Computed values

| Formula | Symmetry | Method | Fermi-level density of states [per eV per atom] |
|---|---|---|---|
| ScTaC2 | #166 | r2SCAN | 0.12 |
| LaNiCuIn2 | #129 | r2SCAN | 0.68 |
| Mg2In2Sn | #15 | r2SCAN | 0.37 |
| Y3AgGa3 | #12 | r2SCAN | 0.49 |
| CaGa2Sb2 | #194 | r2SCAN+rVV10 | 0.033 |
| ScMgZn10 | #47 | r2SCAN | 0.28 |
| LiOsO4 | #13 | r2SCAN | 0.31 |
| Ta2BeP | P21/m | r2SCAN | 0.42 |